[PET-OMAD-S (machine-learned potential)] orthorhombic ordered W0.5Mo0.5 (space group Cmmm, orthorhombic): volume = 15.5 Å³ per atom
[PBEsol] rhombohedral ordered Si0.5Ge0.25Sn0.25 (space group R3m, rhombohedral), Bi atom occupying a Sn lattice site, 1 of 7 replaced (remark: doubtful): density of states within about 0.4 eV of the Fermi level = 0.186 states/eV per atom